Task: estimate the r2SCAN+rVV10 result for the reaction SiH4(g) → SiH3* + H* (dissociative adsorption; SiH3 goes to the C atom and H to the Si atom) at an atom of a step's edge and a top atom bonded to it (bare Si and bare C) on H-precovered 4H-SiC(0001̄) surface with bilayer steps, bare only where the reaction needs open sites (2.62 nm² surface cell).
Answer: new Si-C bond length in the product 1.86 Å and new H-Si bond length in the product 1.50 Å